First-principles data

[DFT-PBEsol] WGeSi (I4mm) (remark: doubtful: the average over energy may be far from the value at the Fermi level itself, and can even change the other way): density of states within about 0.4 eV of the Fermi energy = 0.197 states/eV per atom
[WC] HfTiCN (R3m): density of states within about 0.4 eV of the Fermi energy = 0.297 states/eV per atom
[DFT-PBE] Ag2AuIr (Pmm2), Ir_Au^0 center, supercell of 32 atoms: density of states within about 0.4 eV of the Fermi energy = 0.690 states/eV per atom
[DFT (LDA)] W2NbC2N (P3m1), C_i^0 center, supercell of 24 atoms: density of states within about 0.4 eV of the Fermi energy = 0.227 states/eV per atom
[DFT-PBEsol] Zr2Hf2CN3 (R3m), S_N center (next to 6 Zr), 1 out of 12: density of states within about 0.4 eV of the Fermi energy = 0.266 states/eV per atom
[DFT-PBE] MnP-type PdSi (Pnma): density of states within about 0.4 eV of the Fermi energy = 0.289 states/eV per atom
[DFT-PBE] Cs4PBr (R-3m): density of states within about 0.4 eV of the Fermi energy = 0.222 states/eV per atom
[DFT-PBE] TiPt6Si2 (P3), Sb_Si center (site 1 of 2), 1 out of 6: density of states within about 0.4 eV of the Fermi energy = 0.286 states/eV per atom
[PBE+D3(BJ)] Ga3AsSb2 (P3m1), Sn substituting for Sb (site 1 of 2), under +3% of biaxial strain in the (0001) plane ({111} on the underlying cubic axes), 1 in 8: density of states within about 0.4 eV of the Fermi energy = 0.146 states/eV per atom
[LAK] rock-salt EuS (Fm-3m): density of states within about 0.4 eV of the Fermi energy = 0.557 states/eV per atom, spin polarization near the Fermi level = 84.55 %, largest single-site spin moment (m_max) = 6.465 μ_B
[DFT (r2SCAN)] NbTiB2 (Amm2), Mg_Ti center, 1 out of 7: density of states within about 0.4 eV of the Fermi energy = 0.369 states/eV per atom
[DFT-PBEsol] Si2GeSn (P-6m2) (remark: doubtful): density of states within about 0.4 eV of the Fermi energy = 0.123 states/eV per atom
[DFT-PBE] α-Pd3Mg, Vac_Pd^0 center (site 2 of 3), supercell of 32 atoms (remark: doubtful): density of states within about 0.4 eV of the Fermi energy = 0.707 states/eV per atom
[PBE+D3(BJ)] Cd3MgO4 (Pm-3m) (remark: doubtful): density of states within about 0.4 eV of the Fermi energy = 0.025 states/eV per atom
[r2SCAN+SOC] SnTaS2 (P6_3/mmc), Se_S center, 1 out of 16 (remark: doubtful): density of states within about 0.4 eV of the Fermi energy = 0.246 states/eV per atom
[DFT-PBEsol] AlIn2AsSb2 (P3m1), Si_In center (next to 4 Sb), 25% Si-doped (remark: doubtful): density of states within about 0.4 eV of the Fermi energy = 0.184 states/eV per atom
[DFT-PBE] W3TaCN3 (P3m1): density of states within about 0.4 eV of the Fermi energy = 0.289 states/eV per atom
[revPBE] NbTaTiN3 (Pmm2), Ta_Ti^0 center, supercell of 24 atoms: density of states within about 0.4 eV of the Fermi energy = 0.362 states/eV per atom
[DFT (r2SCAN)] NbTa3C2 (P2/m), B_C center (site 2 of 4), 6.25% B-doped: density of states within about 0.4 eV of the Fermi energy = 0.280 states/eV per atom
[DFT-PBE] Cd2SSe (R-3m), Cd_i^0 center, supercell of 28 atoms: density of states within about 0.4 eV of the Fermi energy = 0.110 states/eV per atom
[DFT-PBE] AlBa2Sb (Amm2), Ba_i^0 center, supercell of 32 atoms (remark: doubtful: the average over energy may be far from the value at the Fermi level itself, and can even change the other way): density of states within about 0.4 eV of the Fermi energy = 0.666 states/eV per atom
[DFT (r2SCAN)] L10 PdNi (P4/mmm): density of states within about 0.4 eV of the Fermi energy = 1.163 states/eV per atom, spin polarization near the Fermi level = -73.58 %, largest single-site spin moment (m_max) = 0.977 μ_B
[DFT-PBE] TiHf2C3 (P-3m1), Ti_Hf^0 center, supercell of 24 atoms: density of states within about 0.4 eV of the Fermi energy = 0.156 states/eV per atom
[DFT-PBEsol] Ge3C (R3m), Ge_C^0 center, supercell of 28 atoms: density of states within about 0.4 eV of the Fermi energy = 0.159 states/eV per atom
[AM05] RuTiBa2O6 (P4/mmm), H_O center (next to 1 Ru and 1 Ti), 16.7% H-doped: density of states within about 0.4 eV of the Fermi energy = 0.296 states/eV per atom, spin polarization near the Fermi level = -3.70 %, total spin moment ms of the cell = 0.197 μ_B, largest single-site spin moment (m_max) = 0.076 μ_B
[DFT-PBEsol] C1b AuMnSb, Ti_Mn center, 1 out of 8 (remark: not the ground state; doubtful): density of states within about 0.4 eV of the Fermi energy = 0.573 states/eV per atom, spin polarization near the Fermi level = -26.01 %
[rev-vdW-DF2] HfZr2CN2 (P-3m1): density of states within about 0.4 eV of the Fermi energy = 0.287 states/eV per atom
[DFT (LDA)] RuWO4 (Cmmm): density of states within about 0.4 eV of the Fermi energy = 0.496 states/eV per atom
[DFT-PBE] Al3In (Pm-3m): density of states within about 0.4 eV of the Fermi energy = 0.448 states/eV per atom, mixing enthalpy (reference states: Al and In, both in space group Fm-3m) = 167.3 meV atom⁻¹
[DFT (r2SCAN)] HfWN (P31m): density of states within about 0.4 eV of the Fermi energy = 0.299 states/eV per atom
[DFT (r2SCAN)] Hf2MgN3I (P4/mmm), Vac_N^0 center (6-fold site), supercell of 28 atoms: density of states within about 0.4 eV of the Fermi energy = 0.221 states/eV per atom
[LDA+SOC] Ge2Ti2Te5 (P-3m1), Al_Ge center, 12.5% Al-doped: density of states within about 0.4 eV of the Fermi energy = 0.708 states/eV per atom